According to DFT (PBEsol), the (11-20) surface of MgCd₂HgTe₄ [R3m] (4.6 Å slab) has an E_vac − E_VBM of 5.38 eV.